Simulation summary

| Formula | Space group | Theory | Remark | Result |
|---|---|---|---|---|
| monoclinic La(OH)3·H2O | Cm | r2SCAN+rVV10 | - | formation energy per atom -1.78 eV/atom |
| Ni2Al2Si | P-3m1 | DFT (PBE) | - | formation energy per atom -0.56 eV/atom |
| BiHgO2I | Pnma | r2SCAN+rVV10 | - | volume 23.6 A^3/atom |
| monoclinic Cl5W | C2/m | r2SCAN meta-GGA | - | theoretical density 3.61 g/cc; decomposition energy ΔE_d (compound minus competing phases) 0 meV atom⁻¹; E_coh 3.46 eV/atom |
| orthorhombic Al2BaSe4 | Cccm | r2SCAN meta-GGA | - | volume 29.3 A^3/atom |
| orthorhombic AlCuGeS4 | Imma | r2SCAN meta-GGA | - | volume 17.6 A^3/atom |
| monoclinic Bi2C4Na | P21/m | r2SCAN+rVV10 | - | net magnetization 0.00 Bohr magnetons per atom |
| perovskite CaFeO3 | Pnma | r2SCAN meta-GGA | the magnetic order is undecided | net magnetization 0.00 Bohr magnetons per atom |